Simulation summary

CdPb3S2Se2 (Pmm2) | HISS | electron effective mass 0.27 m₀
Ba2H4Pt (I4/mmm) | LAK | calculated minimum vertical band gap 2.172 eV
F3Li3MoO3 (R3) | PET-OMAD-S (machine-learned potential) | atomic volume 10.2 Å3/atom
AgBrCl3Ga (P1) | PET-OMAD-S (machine-learned potential) | bulk elastic modulus 5 GPa
AsGa3InP3 (R3m) | DFT-HSE06 | atomic volume 22.3 Å3/atom
CN (Pnnm), (010) in-plane biaxial strain of -1.5% | DFT-HSE06 | calculated bandgap energy 5.47 eV
Bi2Ga3InP2 (Amm2) | GAM | atomic volume 29.4 Å3/atom
Br2GeI2In2 (C2/m) | SevenNet-l3i5 (machine-learned potential) | lowest optical-branch frequency at the BZ center (negative for an imaginary mode) -82.38 cm^-1
C3Si2Zr (Imm2) | vdW-DF | atomic volume 12.7 Å3/atom
BaMgPdCd (R3m) | DFT-r2SCAN | density of states N(E) averaged over approximately EF ± 0.2 eV 0.595 states/eV per atom | average vF 5.268 10⁵ m/s
LaSSbSr (R3m) | DFT-PBEsol (remark: without LO-TO splitting) | highest phonon wavenumber at q = 0 (without LO–TO splitting) 185 cm^-1
Bi2O6S (Ccce) | r2SCAN+D3(BJ)-ATM | εs 57.2
Hf2SSe2Te (P3m1), +1.5% axial strain in the [11-20] direction | DFT (LDA) | density of states N(E) averaged over approximately EF ± 0.2 eV 0.207 states/eV per atom
Ge3PbTi8 (Imm2) | MACE-MPA-0 (machine-learned potential) | bulk elastic modulus 149 GPa
orthorhombic MgN2Si, +1.2% axial strain in the [100] direction | DFT-PBEsol | E_strain 1.131 meV per atom | uniaxial stress (tension positive) 2.859 GPa
AuClIK (R3m) | DD-RSH-CAM | calculated bandgap energy 6.22 eV
CuInNSc2 (P4/mmm) | DFT-r2SCAN | density of states N(E) averaged over approximately EF ± 0.2 eV 0.431 states/eV per atom | unscreened plasma energy in the basal plane 4.534 eV | directionally averaged resistivity–mean free path product 14.48 10⁻¹⁶ Ω m² | ρλ figure of merit for basal-plane transport 14.36 10⁻¹⁶ Ω m²
FeOSe2Y (C2/m) | SevenNet-0 (machine-learned potential) | G_VRH 31.49 GPa | E_VRH 84.66 GPa | Γ-point frequency of the computational cell's topmost phonon branch 490.6 cm^-1 | Poisson's ratio from the Hill-averaged bulk and shear moduli 0.344 | isotropic aggregate VP 4.684 km s⁻¹ | polycrystalline transverse sound velocity 2.284 km s⁻¹
Ba4PSi (P4/mmm) | r2SCAN+SOC | density of states N(E) averaged over approximately EF ± 0.2 eV 0.636 states/eV per atom
Be2CdMg3Te6 (Cm) | PET-OMat-S (machine-learned potential) | G_VRH 16.39 GPa | E_VRH 43.13 GPa | Γ-point frequency of the computational cell's topmost phonon branch 421.9 cm^-1 | energy relative to the composition-weighted average of Be5CdTe6 and Mg5CdTe6 in their P31m forms 40.40 meV per atom | Poisson's ratio from the Hill-averaged bulk and shear moduli 0.316 | isotropic aggregate VP 3.720 km s⁻¹
F5KTi (Immm) | BLYP+U (remark: doubtful) | electron effective mass 5.55 m₀
CdPb3S3Se (R3m) | DFT-PBEsol | atomic volume 24.7 Å3/atom
MnMo2Pt4V (Cmmm) | BLYP+SOC | calculated bandgap energy 0.00 eV
Al3PtTiW (Amm2), -1% axial strain in the [010] direction | DFT-HSE06 | calculated bandgap energy 0.00 eV